[rev-vdW-DF2] CH3OH* + O* → CH3O* + OH* on Mo(110) (10.7 O/nm² precoverage), 1.12 nm² of surface per periodic cell (remark: this method missed its lab check on clean surfaces' barriers; the layer rearranges into a lower form than its reference; the layer has a lower arrangement that the search missed; the layer rearranges into a higher form than its reference, and a lower one may exist): reverse barrier referenced to the products adsorbed separately = 1.39 eV
[PBEsol on HSE06 geometries] alpha-gallium(III) nitride, Mn–F defect pair (Mn(Ga)–F(N)), charge +1, spin 5/2, about Cs symmetry, nucleus: Mn with 3 N at 2.02 to 2.03 Å and 1 F at 2.29 Å, part of the defect and with the most spin: ∫(ρ↑ − ρ↓) dV over the atom's Voronoi cell = 4.384 electrons